Computed values

We ran PBEsol on Ga₂In₃AsSb₄ (R3m) (with the lattice vectors of In₃Al₂AsSb₄) (remark: without LO-TO splitting) and found that its top zone-centre optical mode is 234 cm-1.
We ran HSE06 on AlCdCuS₃ (Cm) (remark: without LO-TO splitting) and found that its top zone-centre optical mode is 474 cm-1.
When Rb₄HCl₂Br (P2/m) is calculated with PBEsol (remark: without LO-TO splitting), the top zone-centre optical mode is 435 cm-1.
We ran PBEsol+D3(BJ) on Ca₃SrO₄ (Pm-3m) (ε_biax = +3% in the (001) plane) (remark: without LO-TO splitting) and found that its top zone-centre optical mode is 432 cm-1.